Calculated properties

crystal; symmetry; system; theory; result
Ga3B3N4P2; P3m1; at 3 GPa; DFT (LDA); density of states within about 0.4 eV of the Fermi level 0.254 states/eV per atom
Pt2Mo-type VNi2; Immm; +4.5% uniaxial strain along [100], other dimensions held; DFT-PBEsol; "mean distance to the nearest neighbour 2.495 Å; shortest distance from V to its first shell of neighbours 2.495 Å; longest distance from V to its first shell of neighbours 2.610 Å"
SnCl2; -; sheet; HSE06@PBE; calculated smallest direct gap 4.085 eV
monoclinic WMoSi4; C2/m, No. 12; -; DFT (LDA); "lattice constant a 8.406 Å; lattice constant b 3.182 Å; lattice constant c 6.363 Å; density 8.267 g/cm³; mean distance to the nearest neighbour 2.577 Å; β of the conventional cell 112.2 °"